formula	space group	method	volume [Å³/atom]
K₂ClBr	R3̄m	PBE	34.9
Na₅Pb₂O₆	P3̄1m	SevenNet-0 (machine-learned potential)	16.0
MnFeCo	I4mm	MEAM (force field)	11.7
SnSiO₄	Cmmm	vdW-DF-cx	10.2